Compound & Space group & System & Method & Remark & Work function Φ [eV] & experiment \\
\hline
monoclinic HfS₂Se₂Sn & No. 6 & two-dimensional (2D) nanosheet, 2 layers & DFT (LDA) & doubtful & 6.03 & - \\
W & - & (001)-cut slab, about 14 Å thick, with Nb for the outermost W & DFT-PBE & - & 3.25 & - \\
rhombohedral CSi & No. 166 & (112̄0) surface plane, 9.2 Å film & DFT-PBEsol & - & 4.91 & CSi (hexagonal (listed as wurtzite), P63mc): work function = 4.4 eV \\
titanium silicide (TiSi) & - & (110)-cut slab, about 7 Å thick, with Ge for the outermost Si & DFT (LDA) & - & 4.79 & - \\